DFT results

At the r²SCAN level, the Co-Ni-Zn compound Co2Ni8Zn (C2/m, no. 12) shows a shear modulus of 96.5 GPa, a Young's modulus of 251 GPa, a Poisson ratio of 0.30, a density of 9.18 g/cm³, a hydrostatic bulk modulus of 208 GPa and a universal anisotropy index of 1.2.
At the r2SCAN+rVV10 shifted to the HSE06 gap level, the rubidium sodium selenide RbNaSe (P4/nmm, no. 129) shows a refractive index at long wavelengths of 1.93, an electronic permittivity of 3.72, a refractive index at 589 nm of 2.02, a birefringence at long wavelengths of 0.026, a birefringence at 589 nm of 0.029 and a Abbe number of 12.
At the r²SCAN level, RbSnH3 (Pnma) shows an electron effective mass of 0.81 m_e.
According to r²SCAN, silver(II) sulfate (Pnma, no. 62) has a calculated band gap of 0.43 eV.
According to r²SCAN, Pd6SbTe2 (I4mm, no. 107) has a states at the Fermi level per eV per atom of its element (Pd 4d) of 0.34, a states at the Fermi level per eV per atom of its element (Sb 5s) of 0.051, a states at the Fermi level per eV per atom of its element (Sb 5p) of 0.53, a states at the Fermi level per eV per atom of its element (Te 5s) of 0.025 and a states at the Fermi level per eV per atom of its element (Te 5p) of 0.54.
At the r2SCAN+rVV10 level, C3H5LiO4 (P2_1/c, no. 14) shows an electrons per atom (filled shells, H 1s) of 0.6, a band centre from the valence band top (filled shells, H 1s) of -5.29 eV, an electrons per atom (filled shells, C 2p) of 2.3, a band centre from the valence band top (filled shells, C 2p) of -5.26 eV, an electrons per atom (filled shells, O 2p) of 4.8 and a band centre from the valence band top (filled shells, O 2p) of -3.20 eV.
At the r²SCAN level, Pd4CuSn (C2/m) shows a states at the Fermi level of 0.38 per eV per atom.
According to r²SCAN, the lithium magnesium fluoride Li3Mg2F7 (Cmc2_1, no. 36) has a formation energy of -3.47 eV/atom.
According to r2SCAN+rVV10, La3Sb3N (C2/m, no. 12) has a field gradient Vzz (N) of 0.80 ×10²¹ V/m², a field gradient's asymmetry (N) of 0.74, a quadrupole coupling size (N) of 0.396 MHz and a highest NQR line (N) of 0.370 MHz.
According to r2SCAN+rVV10, Sc3AsTe3 (P2_1/m, no. 11) has a bulk modulus of 52 GPa.
According to r²SCAN, the Sc-Au-Zn compound ScAu6Zn5 (Cmmm, no. 65) has an absorption of a small sphere in water (400 to 700 nm) of 13 μm²/μm³ and an absorption of a small sphere in water (700 to 1350 nm) of 2.8 μm²/μm³.
At the r2SCAN+rVV10 level, the thallium gold bromide Tl2AuBr4 (P4/mmm, no. 123) shows a nearest neighbours (Au–Br) of 2.57 Å and a nearest neighbours (Tl–Br) of 3.38 Å.
At the r²SCAN level, Na3H2At (I4/mmm, no. 139) shows a field gradient Vzz (H) of -0.02 ×10²¹ V/m², a field gradient's asymmetry (H) of 0.06, a quadrupole coupling size (H) of 0.0014 MHz, a highest NQR line (H) of 0.001 MHz, a field gradient Vzz (At) of -7.70 ×10²¹ V/m² and a field gradient's asymmetry (At) of 0.01.
At the r²SCAN level, the La-Rh-In compound La3Rh4In4 (Immm, no. 71) shows a states at the Fermi level of 0.52 per eV per atom.
According to r2SCAN+rVV10 shifted to the HSE06 gap, Ba2S3 (Cm) has a refractive index at 589 nm (along b) of 2.16, a refractive index at 589 nm (at 28° from c) of 2.17 and a refractive index at 589 nm (at 36° from a) of 2.54.
According to r²SCAN, the palladium indium silicide Pd2InSi (Pmmn, no. 59) has a nearest neighbours (Pd–Si) of 2.40 Å and a nearest neighbours (Pd–In) of 2.84 Å.
According to HSE06, the lanthanum silver telluride LaAgTe2 (P2_1/c, no. 14) has a calculated band gap of 1.91 eV.
According to r²SCAN, the titanium silver boride TiAgB (P-3m1, no. 164) has a colour CIELAB (L*) of 75, a colour CIELAB (a*) of 3, a colour CIELAB (b*) of 10 and a colour CIELAB (C*) of 11.
At the r²SCAN level, the Sc-Hf-Zr compound Sc6Hf3Zr (P2_1/m, no. 11) shows a mean Bader charge (Sc) of 0.99 e, a mean Bader charge (Hf) of -1.53 e and a mean Bader charge (Zr) of -1.33 e.
At the r²SCAN level, LaMgNiGa2 (Imm2) shows a quadrupole coupling size (Mg) of 3.02 MHz, a highest NQR line (Mg) of 0.830 MHz, a field gradient Vzz (Ni) of 2.23 ×10²¹ V/m², a field gradient's asymmetry (Ni) of 0.56, a quadrupole coupling size (Ni) of 8.75 MHz and a highest NQR line (Ni) of 4.60 MHz.
At the r²SCAN level, the La-Fe-Ga compound La3Fe2Ga3 (C2/m, no. 12) shows a mean spins with what they induce (Fe) of 1.77 μB.
According to r2SCAN+rVV10, köttigite (Zn3(AsO4)2·8H2O) has an electron mass within layers of 0.42 m_e, an electron density of states mass of 0.44 m_e, an effective density of conduction states at 300 K of 7.2e+18 per cm³, a distance to the next conduction band of 2.06 eV, a hole mass of 11 m_e and a hole mass within layers of 9.9 m_e.
At the r²SCAN level, the sodium scandium protactinium sulfide Na3Sc2PaS6 (C2/m, no. 12) shows a calculated band gap with spin-orbit coupling of 0.00 eV.
At the r2SCAN+U level, CaLaCrTiO6 (Pc, no. 7) shows an elastic constant (C44) of 110 GPa, an elastic constant (C55) of 104 GPa, an elastic constant (C66) of 105 GPa, an elastic constant (C15) of 2.4 GPa, an elastic constant (C25) of 3.5 GPa and an elastic constant (C35) of -6.2 GPa.